Simulation summary

Compound & Symmetry & Method & Result \\
\hline
Ta$_{2}$V$_{3}$Ir & P6$_{3}$/mmc & r2SCAN & average interband ε₂ between 800 and 2500 nm 46 \\
TlSrVS4 & P21/m & r2SCAN + spin-orbit coupling & r2SCAN band gap with spin-orbit coupling 1.67 eV \\
CaPdZnGa & R3m & r2SCAN & real part of the dielectric constant at a wavelength of 633 nm -10; absorptive part ε$_{2}$ of the complex permittivity for 633 nm light 8.1 \\
Na$_{2}$(SH)I & P2$_{1}$/m & r2SCAN shifted to the HSE06 gap & long-wavelength refractive index 1.83; electronic dielectric constant 3.33; n(589 nm) 1.87; optical birefringence (λ → ∞) 0.010; birefringence (λ = 589 nm) 0.005; ν$_{d}$ 25 \\